First-principles data

| Crystal | Symmetry | Case | Method | Remark | Surface energy [J/m2] |
|---|---|---|---|---|---|
| MoAl4 | I4/m | (100) surface, 16.4 Å film | DFT (PBEsol) | - | 1.96 |
| Al₂CuSc₃ | P4/mmm | (101) slab, d_slab = 12.3 Å | vdW-DF3-opt2 | doubtful: it includes the strain energy of another functional's geometry | 1.72 |
| HfNiSi2 | P4/nmm | (100) surface, 11.0 Å film | hybrid DFT (HSE06) | doubtful: it includes the strain energy of another functional's geometry | 2.05 |
| MoW₅Nb₄ | P4/mmm | (101) slab, d_slab = 12.5 Å | DFT (r2SCAN) | - | 3.59 |
| Mg₄Sr | I4/m | (110) slab, d_slab = 15.2 Å | r2SCAN+SOC | doubtful: it includes the strain energy of another functional's geometry | 0.68 |
| MgSiO3 post-perovskite | Cmcm | (110) surface, 7.7 Å film | DFT (r2SCAN) | - | 1.83 |
| Ru₃WTi₄ | P4/mmm | (110) slab, d_slab = 8.6 Å | DFT (r2SCAN) | - | 2.83 |
| CuPtSb | Cmce | (001) surface, 12.9 Å film | HSE12s | doubtful: it includes the strain energy of another functional's geometry | 1.20 |
| Mo2C | Pnnm | (001) surface, 10.5 Å film | PET-MAD-S 1.6 (machine-learned potential) | - | 3.14 |
| ScZrTe | P4/nmm | (101) surface, 10.9 Å film | mBEEF | doubtful: it includes the strain energy of another functional's geometry | 1.44 |
| AlPt₂Sc₃ | Immm | (100) slab, d_slab = 3.5 Å | HISS+SOC | doubtful: it includes the strain energy of another functional's geometry | 1.42 |
| Nb₄Ta₃ | I4/mmm | (110) slab, d_slab = 7.0 Å | r2SCAN+SOC | doubtful: it includes the strain energy of another functional's geometry | 2.36 |
| Sn₂SSe₂Te | Imm2 | (110) slab, d_slab = 16.3 Å | hybrid DFT (HSE06) | doubtful: it includes the strain energy of another functional's geometry | 0.24 |
| PdMo₂V₃ | P4/mmm | (101) slab, d_slab = 8.7 Å | DFT (PBEsol) | - | 2.81 |
| BiPdCa | Pnma | (100) slab, d_slab = 7.4 Å | DFT (PBEsol) | - | 0.93 |
| InPt₅ | Cmmm | (010) slab, d_slab = 6.0 Å | optB88-vdW | doubtful: it includes the strain energy of another functional's geometry | 2.08 |